Simulation summary

With r2SCAN shifted to the HSE06 gap, we obtain for monoclinic CsRh2F7 in C2/c, monoclinic a static index of refraction (electronic only) of 1.77, an ion-clamped dielectric constant of 3.14, an index of refraction n for 589 nm light of 1.82, a long-wavelength birefringence of 0.024, a Δn(589 nm) of 0.024 and an Abbe's number of 19.

With r2SCAN, we obtain for tetragonal CaSc2Ni2 in P4/mbm, tetragonal an ε1 at 633 nm of -0.31 and an imaginary dielectric function ε2(633 nm) of 17.

With r2SCAN+rVV10, we obtain for C22H28K2O14 in P-1 an energy separation ΔE to the next valence band of 0.14 eV.

With r2SCAN, we obtain for Mg2Pd4InSn in R-3m an ε″ (interband, 0.5 eV) of 55, an ε″ (interband, 0.75 eV) of 14, an ε″ (interband, 1 eV) of 5.0, an ε″ (interband, 1.25 eV) of 2.3, an ε″ (interband, 1.5 eV) of 1.4 and an ε″ (interband, 2 eV) of 2.3.